First-principles data

Within SCAN, the (11-20) surface of In2GaAlN4 (R3m) (8.3 Å film) is found to have a VBM depth below vacuum of 5.37 eV.
The Rb_i^{0} defect in Rb4Se4Ti (P-43m) (36-atom cell, μi = μi(pure element)) was studied in SevenNet-0+D3(BJ) (machine-learned potential), where its ΔEf equals -0.42 eV.
InSSbTe2 (R3m) was studied in r2SCAN+D3(BJ), where its unit-cell parameter a equals 4.112 Å, its length of lattice vector c equals 29.27 Å, its mass density equals 6.090 g/cm³, its ⟨dNN⟩ equals 2.844 Å and its avg. interlayer spacing equals 9.755 Å.
Within SevenNet-l3i5 (machine-learned potential), Al3GaTeSeS2 (P1) is found to have a formation enthalpy of -0.59 eV atom⁻¹.